formula	symmetry	theory	net magnetization [μB/atom]
Ba₁₅SnTe₈O₄₀	P1, No. 1	r2SCANh	0.00
BaPtZn	P6₃/mmc, No. 194	r²SCAN	0.00
Y₂Ir₂Ga	C2/c, No. 15	r²SCAN	0.00
HgSO₄	Pmn2₁, No. 31	r²SCAN	0.00
LiBaSb	P6₃/mmc, No. 194	r²SCAN	0.00
Ag₂HgSnSeS₃	Cm, No. 8	HSEsol	0.00
BaIn2Se4	Fddd	HSE06	0.00
La4Pd3Sn	Pmm2	r2SCAN+rVV10	0.00
In₂TeSe₄	I4/m, No. 87	r²SCAN	0.00
Fe₇PtN₂	Fm3̄m, No. 225	r²SCAN	1.95
La₄YN₅	I4/m, No. 87	r²SCAN	0.00
Pd₄₈GeP₁₅	Cm, No. 8	r²SCAN	0.00